Crystal; System; Method; Remark; log10 of the rate of passing over the activation barrier in s⁻¹ per available site, gas reactant at 1 Torr, 150 °C; log10 of the rate of passing over the activation barrier in s⁻¹ per available site, gas reactant at 1 Torr, 250 °C; log10 of the rate of passing over the activation barrier in s⁻¹ per available site, gas reactant at 1 Torr, 350 °C; log10 of the first-order rate constant in s⁻¹ for reaction of the adsorbed reactant at 150 °C; log10 of the first-order rate constant in s⁻¹ for reaction of the adsorbed reactant at 250 °C; log10 of the first-order rate constant in s⁻¹ for reaction of the adsorbed reactant at 350 °C
β-phase ZrF₄(1̄11); ligand transfer F* + SiHCl(CH3)2 → Cl* + SiHF(CH3)2, which hands Cl to a top Zr atom (originally bonded to 6 F), 1.80 nm² cell; transition-state theory on ωB97M-V//r2SCAN+rVV10; "r2SCAN+rVV10 missed its lab check on barriers; the barrier may be largely the molecule's release from another site"; -4.5; -3.6; -2.9; 0.2; 2.5; 4.0